Simulation summary

- NaCaClBr2 in Cmcm, (100) surface, 4.1 Å film: DFT (PBEsol) E<sub>vac</sub> − E<sub>VBM</sub> 6.82 eV
- LaOBr (lanthanum oxybromide), (101) thin film, about 14 Å thick, with bismuth in place of the outermost lanthanum: HSE06 hybrid DFT E<sub>vac</sub> − E<sub>VBM</sub> 6.21 eV
- Cs<sub>2</sub>AgCuO<sub>4</sub> in Amm2, orthorhombic, (010) face, 7.8 Å slab: HISS E<sub>vac</sub> − E<sub>VBM</sub> 5.47 eV
- Bi4S5Se in C2/m, (010) surface, 8.1 Å film: PBEsol+D3 E<sub>vac</sub> − E<sub>VBM</sub> 5.20 eV
- In<sub>5</sub>N<sub>2</sub>PAs<sub>2</sub> in Imm2, orthorhombic, (100) face, 3.9 Å slab: DFT (PBEsol) E<sub>vac</sub> − E<sub>VBM</sub> 5.36 eV
- Pb5SSe4 in I4/m, (001) surface, 12.1 Å film: HSE06 hybrid DFT E<sub>vac</sub> − E<sub>VBM</sub> 4.79 eV
- CdO, (110) film, about 11 Å thick, with Mg for the outermost Cd: r2SCAN meta-GGA E<sub>vac</sub> − E<sub>VBM</sub> 5.09 eV
- Cs2LiSb in Cmcm, (010) surface, 17.5 Å film: r2SCAN meta-GGA E<sub>vac</sub> − E<sub>VBM</sub> 2.26 eV
- YWN<sub>3</sub> in Ama2, orthorhombic, (100) face, 5.6 Å slab: r2SCAN+SOC E<sub>vac</sub> − E<sub>VBM</sub> 4.40 eV
- PbSbO<sub>2</sub>I in Cmcm, orthorhombic, (100) face, 5.7 Å slab: HISS E<sub>vac</sub> − E<sub>VBM</sub> 7.18 eV
- MgSbSe<sub>2</sub>I in C2/m, monoclinic, (010) face, 4.0 Å slab: DFT-LDA E<sub>vac</sub> − E<sub>VBM</sub> 6.06 eV
- Pb<sub>3</sub>SSe<sub>2</sub> in P2<sub>1</sub>/m, monoclinic, (010) face, 4.3 Å slab: TPSS E<sub>vac</sub> − E<sub>VBM</sub> 4.76 eV